Computed values

(010)-oriented Pb4Cd2S3Se3 surface (C2/m), 12.4-Å-thick slab by hybrid DFT (HSE06) (remark: doubtful: it includes the strain energy of another functional's geometry) → γ_surf 0.25 J m⁻²
(100)-oriented Ag2CdGeS4 surface (I-42m), 5.6-Å-thick slab by DFT (r2SCAN) → γ_surf 0.64 J m⁻²
(001)-oriented Ba2VO4 surface (I4/mmm), 13.3-Å-thick slab by DFT-PBEsol → γ_surf 0.36 J m⁻²
Ni3In4 (C2/m), (001) surface, 9.8 Å film by BLYP (remark: doubtful: it includes the strain energy of another functional's geometry) → γ_surf 0.55 J m⁻²
(11-20)-oriented InBi surface (P-6m2), 8.6-Å-thick slab by DFT (r2SCAN) → γ_surf 0.29 J m⁻²
(110)-oriented AuSnInSe3 surface (Cmcm), 11.5-Å-thick slab by DFT (LDA) (remark: doubtful: it includes the strain energy of another functional's geometry) → γ_surf 0.56 J m⁻²
(11-20)-oriented BaCu2Si surface (P6_3/mmc), 10.3-Å-thick slab by DFT (r2SCAN) → γ_surf 0.84 J m⁻²
(101)-oriented Sc3PdNi2 surface (P4/mmm), 12.0-Å-thick slab by rMS-RPBEl (remark: doubtful: it includes the strain energy of another functional's geometry) → γ_surf 1.77 J m⁻²
(010)-oriented HfTiNi2 surface (P2_1/m), 7.9-Å-thick slab by r2SCAN+rVV10 → γ_surf 2.55 J m⁻²
(110)-oriented MnCo2Al surface (Fm-3m), 4.0-Å-thick slab by DFT (r2SCAN) (remark: doubtful) → γ_surf 2.34 J m⁻²
(110)-oriented MgNbCo2 surface (Fm-3m), 4.2-Å-thick slab by hybrid DFT (HSE06) (remark: doubtful: it includes the strain energy of another functional's geometry) → γ_surf 1.83 J m⁻²
(100)-oriented RuB surface (Immm), 8.7-Å-thick slab by DFT (r2SCAN) → γ_surf 2.71 J m⁻²
(110)-oriented NbNi surface (P4/mmm), 13.4-Å-thick slab by HSE12s (remark: doubtful: it includes the strain energy of another functional's geometry) → γ_surf 2.36 J m⁻²
GeSiCSn (Pmm2), (010) surface, 9.4 Å film by MACE-MPA-0 (machine-learned potential) → γ_surf 0.91 J m⁻²
(110)-oriented Heusler ScPd2Sn surface, 4.6-Å-thick slab by DFT-PBEsol → γ_surf 1.26 J m⁻²
(110)-oriented CaYAuSn surface (F-43m), 5.2-Å-thick slab by hybrid DFT (HSE06) (remark: doubtful: it includes the strain energy of another functional's geometry) → γ_surf 0.65 J m⁻²
La2ZnSi (P21/m), (010) surface, 4.1 Å film by r2SCAN+SOC (remark: doubtful: it includes the strain energy of another functional's geometry) → γ_surf 0.93 J m⁻²
Sr6GeN2 (C2/m), (010) surface, 5.3 Å film by DFT-PBEsol → γ_surf 0.37 J m⁻²
(100)-oriented V4Co5 surface (I4/mmm), 7.6-Å-thick slab by MEAM (force field) → γ_surf 2.41 J m⁻²
(100)-oriented Pu2Ni2Sn surface (P4/mbm), 10.6-Å-thick slab by DFT-PBEsol (remark: not the ground state) → γ_surf 1.49 J m⁻²
VCoSi (R-3m), (11-20) surface, 7.5 Å film by DFT-PBEsol → γ_surf 2.25 J m⁻²
Nb2VSi2 (P4/mbm), (101) surface, 12.4 Å film by DFT (r2SCAN) → γ_surf 2.60 J m⁻²
(11-20)-oriented Ba2NH surface (P-3m1), 5.8-Å-thick slab by DFT (r2SCAN) → γ_surf 0.64 J m⁻²
(001)-oriented Ta6W5Ru surface (Immm), 6.8-Å-thick slab by hybrid DFT (HSE06) (remark: doubtful: it includes the strain energy of another functional's geometry) → γ_surf 3.53 J m⁻²